Computed values

Formula, Symmetry, Theory, Result
platinum(II) sulfate, I222, r2SCAN+rVV10 shifted to the HSE06 gap, refractive index in the long-wavelength limit 1.89; clamped-ion dielectric permittivity ε(∞) 3.59; n(589 nm) 1.93; long-wavelength birefringence 0.319; birefringence at 589 nm 0.363; Abbe coefficient 30
Mo2SmSbO9, C2/c, r2SCAN shifted to the HSE06 gap, refractive index in the long-wavelength limit 2.02; clamped-ion dielectric permittivity ε(∞) 4.09; n(589 nm) 2.08; long-wavelength birefringence 0.030; birefringence at 589 nm 0.035; Abbe coefficient 24
TiCa4N4, P-1, r2SCAN shifted to the HSE06 gap, refractive index in the long-wavelength limit 2.36; clamped-ion dielectric permittivity ε(∞) 5.55; n(589 nm) 2.52; long-wavelength birefringence 0.061; birefringence at 589 nm 0.080; photon energy hν at the 1 per micron onset of direct absorption 2.94 eV
LuKGeS3, P21/m, r2SCAN+rVV10 shifted to the HSE06 gap, refractive index in the long-wavelength limit 2.50; clamped-ion dielectric permittivity ε(∞) 6.23; n(589 nm) 2.79; long-wavelength birefringence 0.466; birefringence at 589 nm 0.919; photon energy hν at the 1 per micron onset of direct absorption 1.88 eV
SnSc2MnO6, R3, r2SCAN+U shifted to the HSE06 gap, refractive index in the long-wavelength limit 2.00; clamped-ion dielectric permittivity ε(∞) 4.00; n(589 nm) 2.04; long-wavelength birefringence 0.048; birefringence at 589 nm 0.051; Abbe coefficient 32
CH8CuN2O5P2, C2/c, r2SCAN+rVV10 shifted to the HSE06 gap, refractive index in the long-wavelength limit 1.63; clamped-ion dielectric permittivity ε(∞) 2.65; n(589 nm) 1.64; long-wavelength birefringence 0.054; birefringence at 589 nm 0.057; Abbe coefficient 59
PaPb2Na3Te6, C2/m, r2SCAN+rVV10 shifted to the HSE06 gap, refractive index in the long-wavelength limit 2.91; clamped-ion dielectric permittivity ε(∞) 8.46; n(589 nm) 3.55; long-wavelength birefringence 0.307; birefringence at 589 nm 0.678; photon energy hν at the 1 per micron onset of direct absorption 2.13 eV
CoK2FrO2, I4/mmm, r2SCAN shifted to the HSE06 gap, refractive index in the long-wavelength limit 1.97; clamped-ion dielectric permittivity ε(∞) 3.87; n(589 nm) 2.11; long-wavelength birefringence 0.181; birefringence at 589 nm 0.329; photon energy hν at the 1 per micron onset of direct absorption 2.49 eV